Calculated properties

Calculations on the reaction 1/2 O2(g) → O(surface) on O/Cu(110) with 11.2 O atoms nm⁻² adsorbed on the originally clean surface (A = 0.72 nm² per surface cell) with r2SCAN+rVV10 (remark: this method missed its lab check; a rebuilt layer, which a real surface needn't reach; r2SCAN+rVV10's magnetism here may be an artefact) yield a mean energy of reaction for building up this coverage from zero of -1.87 eV and a mean differential reaction energy over the coverage step from 8.4 per nm² to this coverage of -1.21 eV.